{"compound": "3C-SiC", "space_group": "F-43m", "system": "(111) plane strained biaxially by +1.5%", "lab value": "unstrained SiC (3C, F-43m): band gap = 2.3 eV (indirect)", "method": "HISS", "computed E_gap [eV]": 2.66}
{"compound": "HfTa2Ru3", "space_group": "P4/mmm", "system": "constrained to the HfZr2Ru3 lattice", "method": "HSE06", "computed E_gap [eV]": 0.00}
{"compound": "Sc6TeSe12", "space_group": "R-3", "method": "rev-vdW-DF2", "computed E_gap [eV]": 0.00}
{"compound": "Cu3As", "space_group": "P6_322", "method": "HSE06", "computed E_gap [eV]": 0.00}
{"compound": "SnSi3", "space_group": "P-4m2", "system": "-3% [100] uniaxial strain", "method": "HSE06", "computed E_gap [eV]": 0.41}
{"compound": "Ti3WCN", "space_group": "Imm2", "method": "HSE06", "computed E_gap [eV]": 0.00}
{"compound": "Ba3CaBiTe2Br", "space_group": "Immm", "method": "HSE06", "computed E_gap [eV]": 1.14}
{"compound": "BaGa2O4", "space_group": "Ama2", "method": "HSE06", "computed E_gap [eV]": 4.83}